Simulation summary

reaction Ru(CH2CHCHCH2)(PhEt)* → Ru(CH2CHCHCH2)* + PhEt* on Ru(10-15) precovered with 5.9 NH per nm², 1.69 nm² cell, PhEt: ethylbenzene; r²SCAN+rVV10//rev-vdW-DF2 (remark: the same calculation in rev-vdW-DF2 missed its lab check on clean surfaces' barriers; the barrier may be far too high, as the path may not begin at the reactant's lowest pose; the layer rearranges into a higher form than its reference, and a lower one may exist; the search may have missed a lower arrangement of the layer); E_a,app (from the gas-phase reactant) -2.15 eV
gas-phase dissociative electron attachment e⁻ + ZrH(vinyl)3 → ZrH(vinyl)2 + C2H3⁻; B2GP-PLYP-D3(BJ)//ωB97X-D3(BJ) (remark: not checked against measurements); reaction threshold energy from thermochemistry at 0 K 2.92 eV
ZnGaInO4 [P2/m, no. 10], aluminum-for-gallium substitution adjacent to fluorine in an interstitial position, cation-ordered cell, M = 1 μB at charge 0, M = 0 μB at charge -1; HSE06 hybrid DFT; acceptor ionization energy (0/−1) 0.99 eV; acceptor level (0/−1) below E_c 2.03 eV
Si [Fd-3m, no. 227], decohesion between adjacent (310) planes, faces terminated by complementary parts of a single atomic layer; r2SCAN meta-GGA (remark: this cut was chosen for its relaxed work, and a flat one may break fewer bonds); decohesion energy without relaxation at a separation of 0.15 Å beyond the equilibrium interplanar spacing 0.097 J/m2; decohesion energy without relaxation at a separation of 0.3 Å beyond the equilibrium interplanar spacing 0.356 J/m2; decohesion energy without relaxation at a separation of 0.45 Å beyond the equilibrium interplanar spacing 0.731 J/m2; decohesion energy without relaxation at a separation of 0.6 Å beyond the equilibrium interplanar spacing 1.180 J/m2; decohesion energy without relaxation at a separation of 0.76 Å beyond the equilibrium interplanar spacing 1.704 J/m2; decohesion energy without relaxation at a separation of 0.8 Å beyond the equilibrium interplanar spacing 1.837 J/m2
wurtzite ZnO, osmium-for-zinc substitution, charge +3, spin 1/2, about Cs symmetry, nucleus: Os with 5 O at 1.79 to 2.07 Å, part of the defect and with the most spin; DD-PBE0 on HSE06 geometries (remark: transition-metal guests' couplings missed their lab check; much of the isotropic part may be the PAW potential's error; the PAW potential made test molecules' isotropic parts too large; the orbital term is left out, and may be large; the isotropic part lacks core polarization); ¹⁸⁹Os HFC constant a_iso -333 MHz
bare Cu(100) surface, C atom (bonded to 2 H, C and S) of intact adsorbed EtSH, surface concentration Γ = 0.99 nm⁻²; r²SCAN ΔSCF on r²SCAN+rVV10 geometries (remark: not checked against measurements); core-level C 1s binding-energy shift (relative to C bonded to 2 H, C and S in gaseous EtSH, after adding the adsorbate-free surface's work function) -1.42 eV; initial-state part of the C 1s shift (relative to C bonded to 2 H, C and S in gaseous EtSH, after adding the adsorbate-free surface's work function) 1.38 eV; final-state (screening) part of the C 1s shift (relative to C bonded to 2 H, C and S in gaseous EtSH, after adding the adsorbate-free surface's work function) -2.80 eV
CH3CH2CCHCHCHCH* → CH3CH2CCHCCHCH* + H* on Co/Si-terminated CoSi2(110); harmonic transition-state theory on optB88-vdW//rev-vdW-DF2 (remark: the same calculation in rev-vdW-DF2 missed its lab check on barriers); log10 of the forward rate coefficient in s⁻¹ at 200 °C 10.6; log10 of the forward rate coefficient in s⁻¹ at 300 °C 11.2; log10 of the forward rate coefficient in s⁻¹ at 400 °C 11.6; base-10 logarithm of the per-site reverse rate constant in s⁻¹ at 300 °C and unit coverages 2.7
AlInP2 [P-4m2, no. 115], tantalum in an interstitial position; DD-RSH-CAM (remark: a lower state may be missing; spin-orbit coupling matters here, and is left out; less sure for a partly filled d or f shell; this method missed its lab check); transition level (+4/+2) above E_v 0.31 eV; transition level (+4/+2) below E_c 2.07 eV; double donor level (+2/+1) above E_v 1.23 eV; double donor level (+2/+1) below E_c 1.14 eV; donor level (+1/0) above E_v 1.83 eV; donor ionization energy (+1/0) 0.55 eV
a single Co adatom at a B step (with a triangular microfacet) of Ti(0001); transition-state theory on RPBE with PBEsol's prefactor (remark: the same calculation in r2SCAN+rVV10 missed its lab check on barriers); hop frequency per pathway on the terrace at 25 °C 3.7e+09 s⁻¹; hop frequency per pathway on the terrace at 100 °C 1.4e+10 s⁻¹; hop frequency per pathway on the terrace at 250 °C 6.7e+10 s⁻¹
dangling bond on an As atom bonded to two Ga and one As, near the interface of Al2O3 deposited on the As-terminated GaAs(001) surface, 1.6 Å into the GaAs from interface 2, the lower As-terminated (001) face of GaAs against Al2O3, total charge 0, reaction: As-H + H′2 → As-H′ + HH′; RPBE (remark: one path at one site in one model; an end point may not be fully relaxed; the climb out of an intermediate well exceeds this barrier; more than one step, with one saddle converged; not checked against measurements); forward activation energy 0.63 eV
wurtzite ZnO with Sc replacing Zn at the 180° domain wall on (21-30), kinked IDB*, kink spacing 2½ cells, migrating by kink motion, charge state +1, one defect per 89 Å² of wall; LDA on r²SCAN+rVV10 geometries (remark: not checked against measurements; uncorrected for its images' field, which can attract the wall); barrier to the wall stepping through the defect in the more favorable direction 0.226 eV; activation energy for the domain wall to step through the defect (harder direction) 0.226 eV; overall DW propagation barrier across the defect site (easier direction) 0.583 eV; overall DW propagation barrier across the defect site (harder direction) 0.583 eV
cubic GaSb, diffusion of the B_Ga-V_Ga complex, path: the lowest for long-range travel, charge -3; r2SCAN meta-GGA (remark: not checked against measurements); minimum eigenvalue of ΔP_ij = P_ij(saddle) − ⟨P_ij(ground state)⟩, averaged over orientations, P being the elastic dipole tensor (positive for expansion) -6.3 eV; ΔP_2 (ΔP_1 ≤ ΔP_2 ≤ ΔP_3), principal values of the saddle-point elastic dipole minus the orientation-averaged ground-state dipole, positive = expansive 2.8 eV; largest principal value of the saddle-point elastic dipole tensor relative to the orientationally averaged ground-state dipole tensor (positive for lattice expansion) 4.6 eV
a-InGaZnO (In:Ga:Zn = 1:1:4), In atom (with a share of the trapped electrons; neighbours O at 2.06, 2.09 and 2.13 Å; nearest metal Zn at 2.72 Å; 1.82 Å from the defect) at an O vacancy holding one H (charge -1; as H on metal; the missing O was bonded to 1 In and 2 Zn; nearest metals Zn at 1.6 Å, Zn at 1.8 Å, In at 1.8 Å, Zn at 2.8 Å and In at 2.9 Å); LAK ΔSCF on r²SCAN geometries (remark: not checked against measurements; a learned potential made the glass; metals trap two of the electrons, and in HSE06 such forms are almost never as stable as charge +1; without the cell's charged background, about 0.2 eV higher per unit of positive charge); In 3d XPS binding energy shift vs. the mean over In atoms in the defect-free film -0.62 eV
thermally activated (plasma-free) ALD of NiSi on NiSi(111) exposing both Ni and Si, half-cycles in the order NiCl2, SiH3CH3, doses: 10 Pa for 2 s then 100 Pa for 10 s, with 5 s purges; a mean-field microkinetic model on r²SCAN+rVV10//rev-vdW-DF2 (worse than guessing on published processes) (remark: this model missed its lab check; growth may be false or begin too cold, as the functionals may put it too far downhill; growth from the precursor alone may be false; saturation is unsure, as dense layers rebuild the surface; self-limited growth, off the film's composition, with solid C favoured); net areal density of Si atoms added per cycle at 300 °C 0.10 atoms/nm²
a-InGaZnO (In:Ga:Zn = 1:2:1), O atom (neighbours Ga at 1.84 Å (which has 4 O), Zn at 1.91 Å (4 O), In at 2.15 Å (5 O)), defect-free quenched configuration #6, spectral broadening 1 eV, measured ZnO peak used as the energy calibration standard; r²SCAN with a full core hole (remark: such values missed their lab check; a learned potential made the glass); E_onset (O K-edge, σ = 0.25 Mb) 532.01 eV; centre of gravity of the oxygen K-edge X-ray absorption spectrum over 528–548 eV 538.35 eV; O K-edge NEXAFS peak position (1st of 4) 533.9 eV; E_peak (O K-edge XAS, 2nd of 4 peaks) 536.3 eV; E_peak (O K-edge absorption, peak 3 of 4) 542.1 eV; O K-edge XANES peak energy (peak 4 of 4) 545.2 eV
single Co adatom on 2 ML pseudomorphic Ni/Co(0001); transition-state theory on RPBE (remark: not checked against measurements; the added element's arrangement is assumed); adatom hop rate per path along the easy diffusion direction at 25 °C 6.6e+10 s⁻¹
amorphous In-Zn mixed oxide with a molar In-to-Zn ratio of 1:1, Zn atom (bonded to 5 O; 3.56 Å from the defect) at an O vacancy with one H 4.2 Å away (charge +1; as H on metal; the missing O was bonded to 3 In and 1 Zn; the metals nearest to the vacant site are In at 2.0 Å, In at 2.3 Å, In at 2.5 Å, Zn at 2.6 Å and Zn at 2.6 Å); HSE06 on r²SCAN geometries (remark: such values missed their lab check; a learned potential made the glass; the sign means little, as η is near 1); C_Q(⁶⁷Zn) -11.0 MHz
wurtzite BeO [P63mc], As on O's site, neutral, 1 unpaired electron, 1e20 defects/cm³; HSE06 (partly with r²SCAN force constants) + T-matrix and Boltzmann transport (remark: the same calculation in r2SCAN missed its lab check; leaves out scattering by the defect's spin or reorientation; from a small supercell, whose images affect the defect strongly); mode-averaged phonon-defect scattering rate at 3 THz with only the interatomic force constants (IFCs) perturbed 3.5 ns⁻¹; mode-averaged phonon-defect scattering rate at 4 THz with only the interatomic force constants (IFCs) perturbed 14 ns⁻¹; mode-averaged phonon-defect scattering rate at 6 THz with only the interatomic force constants (IFCs) perturbed 120 ns⁻¹; mode-averaged phonon-defect scattering rate at 8 THz with only the interatomic force constants (IFCs) perturbed 200 ns⁻¹; mode-averaged phonon-defect scattering rate at 12 THz with only the interatomic force constants (IFCs) perturbed 150 ns⁻¹; mode-averaged phonon-defect scattering rate at 16 THz with only the interatomic force constants (IFCs) perturbed 150 ns⁻¹
adsorbed SiF3N(CH3)2 splitting into adsorbed N(CH3)2 and SiF3 on tetragonal MoSi2(110) with Mo/Si termination; optB88-vdW//rev-vdW-DF2 (remark: the same calculation in rev-vdW-DF2 missed its lab check; DFT didn't follow the whole path); activation energy from the adsorbed reactant 0.43 eV; E_a,app (from the gas-phase reactant) -0.39 eV
reaction cyclo[CH2CH2CHCHCH]* → CpH* + H* on Al/Cu-terminated θ-CuAl2(101); optB88-vdW//rev-vdW-DF2 (remark: not checked against measurements); reaction energy with each species adsorbed separately 0.42 eV
single Cr adatom on a free-standing pristine 1T-PtS2 monolayer; rev-vdW-DF2 on r²SCAN+rVV10 geometries (remark: the same calculation in r2SCAN+rVV10 missed its lab check; at its deepest site the atom has taken the place of one Pt, which it pushed off); E_sheet + E_free atom − E_sheet+atom at the most stable site 3.02 eV
a-InGaZnO (In:Ga:Zn = 5:1:3), O atom (bonded to 3 In and 1 Zn; 2.98 Å from the defect) at an O vacancy (charge +2; the missing O was bonded to 2 In and 2 Zn; nearest metals In at 2.1 Å, Zn at 2.4 Å, In at 2.6 Å, Zn at 2.8 Å and Zn at 2.8 Å); r2SCAN meta-GGA (remark: not checked against measurements; a learned potential made the glass; includes a lasting rearrangement of the glass; without the cell's charged background, about 0.2 eV higher per unit of positive charge; with the core hole its sign may differ); initial-state chemical shift of the O 1s binding energy from its mean in the defect-free film 0.18 eV; defect-induced initial-state shift in the O 1s binding energy of the same atom -0.12 eV
4H-SiC, aluminum-for-silicon substitution adjacent to a magnesium-for-silicon substitution, 4H polytype, charge 0, spin 3/2, on the hexagonal site of Si and the quasi-cubic site of Si, about Cs symmetry, nucleus: C with 3 Si at 1.86 to 1.87 Å and 1 Mg at 2.12 Å, 3.53 Å from the atom with the most spin; r²SCAN on HSE06 geometries (remark: in a test radical the isotropic part was over 25% off the all-electron value); isotropic HFCC for ¹³C 22.5 MHz; ¹³C anisotropic hyperfine parameter b (A∥ = a + 2b) 14.2 MHz
clean Ge(100)-p(2×2) with buckled dimers, reaction Sn(NMe2)4 → Sn(NMe2)3* + NMe2* (dissociative adsorption), 1.28 nm² supercell; r²SCAN+rVV10 (remark: this method missed its lab check on barriers; a lower path may exist; no saddle was found); forward barrier from the beginning of the reaction path 0.00 eV